2H-NbTe2 (#194)
functional: r2SCAN+rVV10
real part of the relative permittivity at 633 nm: 15
imaginary part of the relative permittivity at 633 nm: 8.3

Fe6GaGe (P4/mmm)
functional: r2SCAN meta-GGA
real part of the relative permittivity at 633 nm: -13
imaginary part of the relative permittivity at 633 nm: 31

Ag1 Mg2 Ni1 (#123)
functional: r2SCAN meta-GGA
real part of the relative permittivity at 633 nm: -3.7
imaginary part of the relative permittivity at 633 nm: 21

Ir1 Ni1 Te4 (#10)
functional: r2SCAN+rVV10
real part of the relative permittivity at 633 nm: -3.8
imaginary part of the relative permittivity at 633 nm: 22

Cu2 Ge3 La3 (#63)
functional: r2SCAN meta-GGA
real part of the relative permittivity at 633 nm: 4.0
imaginary part of the relative permittivity at 633 nm: 18

C4 Pd1 Ti6 (#63)
functional: r2SCAN meta-GGA
real part of the relative permittivity at 633 nm: 4.9
imaginary part of the relative permittivity at 633 nm: 15

Al1 Sb3 Ti2 (#115)
functional: r2SCAN meta-GGA
real part of the relative permittivity at 633 nm: 13
imaginary part of the relative permittivity at 633 nm: 23

B1 Pt2 Tm1 (#180)
functional: r2SCAN meta-GGA
real part of the relative permittivity at 633 nm: 5.9
imaginary part of the relative permittivity at 633 nm: 17

Al1 Au1 Sr1 Zn2 (#107)
functional: r2SCAN meta-GGA
real part of the relative permittivity at 633 nm: -20
imaginary part of the relative permittivity at 633 nm: 19

Ir2 La1 Si2 (#129)
functional: r2SCAN meta-GGA
real part of the relative permittivity at 633 nm: 1.7
imaginary part of the relative permittivity at 633 nm: 14

N4 Zn1 Zr6 (#63)
functional: r2SCAN meta-GGA
real part of the relative permittivity at 633 nm: -3.8
imaginary part of the relative permittivity at 633 nm: 18

MgAg4Ga3 (C2/m)
functional: r2SCAN meta-GGA
real part of the relative permittivity at 633 nm: -24
imaginary part of the relative permittivity at 633 nm: 18

Al5 Au5 Ba2 (#38)
functional: r2SCAN meta-GGA
real part of the relative permittivity at 633 nm: -1.9
imaginary part of the relative permittivity at 633 nm: 21

Ca1 Pt5 Si2 (#71)
functional: r2SCAN meta-GGA
real part of the relative permittivity at 633 nm: -1.6
imaginary part of the relative permittivity at 633 nm: 19

Ga2 Pd3 Sr3 (#63)
functional: r2SCAN meta-GGA
real part of the relative permittivity at 633 nm: -7.2
imaginary part of the relative permittivity at 633 nm: 13

MnFeAl2 (Pmmm)
functional: r2SCAN meta-GGA
real part of the relative permittivity at 633 nm: 7.6
imaginary part of the relative permittivity at 633 nm: 18